Simulation summary

| Compound | Space group | Case | Functional | Remark | Result |
|---|---|---|---|---|---|
| HfSn2PtSe8 | Cm | - | rev-vdW-DF2 | - | E_f -0.6 eV/atom |
| MgPd5Te | P4/mmm | Se_Te center, sublattice concentration 1/4 | r2SCAN | - | density of states within about 0.4 eV of the Fermi energy 0.298 states/eV per atom |
| VNi2Ga | P63/mmc | v_Ni^0 center, 32 atoms per supercell | PBEsol+DMFT | - | largest long-lived d-shell local moment in the paramagnetic state 1.085 Bohr magnetons; maximum short-time (τ = 0) d-shell moment 2.224 Bohr magnetons |
| Cu2CoBr4 | I-42m | (1 0 1) slab, d_slab = 9.9 Å | PBEsol | - | surface energy σ 0.1 J m⁻² |
| 1T-ZrTe2 | P-3m1 | Na substituting for Zr, 1 in 9 | r2SCAN+D3(BJ) | - | density of states within about 0.4 eV of the Fermi energy 0.342 states/eV per atom |
| TiTe | Pnma | - | HSEsol | - | density of states within about 0.4 eV of the Fermi energy 0.452 states/eV per atom |
| RbLaTl2I6 | R3 | La_Tl^0 center (site 1 of 2), 30 atoms per supercell | r2SCAN | - | net spin magnetisation per cell 2 Bohr magnetons; highest spin moment of any atom 0.475 Bohr magnetons |
| MnAu2Zn | - | (110) film, roughly 9 Å in thickness, outermost Au sites occupied by Ag | r2SCAN | doubtful | DOS spin polarization near EF -7.44 % |
| HfTi2O | Cmmm | (100) surface, 9.2 Å film | SevenNet-l3i5 (machine-learned potential) | - | surface energy σ 1.0 J m⁻² |
| wurtzite InAs | P63mc | Ga substituting for In, 1 in 18 | HSE06 | - | substitution energy E_sub -0.1 eV |
| RhCo5Al6 | P4/mmm | Sn_Al center (site 1 of 3), sublattice concentration 1/24 | r2SCAN | doubtful: the cells may be in different spin or electronic states, so their differences needn't come from the stated change | substitution energy E_sub 1.2 eV |
| LaZnC | C2/m | Au_Zn center, sublattice concentration 1/8 | r2SCAN | - | density of states within about 0.4 eV of the Fermi energy 0.665 states/eV per atom |
| YBr3 | R-3 | sheet, N = 4 layers | HSE06+D3(BJ) | - | calculated lowest direct bandgap 5.258 eV; harmonic mean of the directional hole effective masses 5.999 m0 |
| CdZn5S6 | R3 | Cl_S center (site 4 of 4), sublattice concentration 1/12 | r2SCAN | - | a-axis length 6.788 Å; avg. dopant–NN distance (4 neighbors) 2.602 Å; volume change per atom 3.253 % |
| Mg2RuGa | P63/mmc | Co_Ru center, sublattice concentration 1/8 | HSE06 | - | density of states within about 0.4 eV of the Fermi energy 0.441 states/eV per atom |
| CaPt3PdB | P6/mmm | Sr_Ca center (18-fold site), with 16.7% strontium | HSE06 | - | density of states within about 0.4 eV of the Fermi energy 0.318 states/eV per atom |